Computed values

formula & case & theory & remark & result \\
\hline
nickel thermal ALD on the Ni(111) surface by alternating NiCl$_{2}$ and N$_{2}$H$_{4}$ pulses & doses: 10 Pa for 2 s then 100 Pa for 10 s, with 5 s purges & a mean-field microkinetic model on optB88-vdW//rev-vdW-DF2 (worse than guessing on published processes) & this model missed its lab check; growth may be false or begin too cold, as the functionals may put it too far downhill; saturation is unsure, as dense layers rebuild the surface; unlimited, CVD-like growth from an endless supply of gas & net Ni growth per cycle (400 °C) 3.9 atoms/nm² \\
thermal ALD of NiSi on Ni/Si-terminated NiSi(010) (axes b < a < c) from Ni(PF$_{3}$)$_{4}$, then SiCl$_{4}$, then H$_{2}$ & doses: 10 Pa for 2 s then 100 Pa for 10 s then 100 Pa for 10 s, with 5 s purges & a mean-field microkinetic model on optB88-vdW//rev-vdW-DF2 (worse than guessing on published processes) & this model missed its lab check; no growth of NiSi; that may be false, as this functional puts deposition too far uphill & net Ni growth per cycle (400 °C) 0.00 atoms/nm²; net Si growth per cycle (400 °C) 0.00 atoms/nm² \\